Simulation summary

GFN1-xTB (tight binding) gives ordered Ta0.5Nb0.5WSe4 (space group P3m1) a density of states within about 0.4 eV of the Fermi energy of 0.546 states/eV per atom.

HISS+SOC predicts that a (001)-oriented surface of CdHfF6 (space group Fm-3m) (8.4 Å film) has a valence band maximum below the vacuum level of 12.32 eV.

DFT (PBEsol) gives ordered In0.5Ga0.5S0.25Te0.75 (space group R3m) a calculated band gap E_g of 0.00 eV.

optB88-vdW gives a (11-20)-oriented surface of WAlN2 (space group P3m1) (6.0 Å film) (remark: doubtful: the gap is so narrow that the bands may be crossed or inverted) a calculated lowest direct band-gap energy E_dir of 0.217 eV.